DFT results

rhombohedral Pb2BiNbO6 (R3)
functional: rVV10
calculated smallest direct gap: 2.552 eV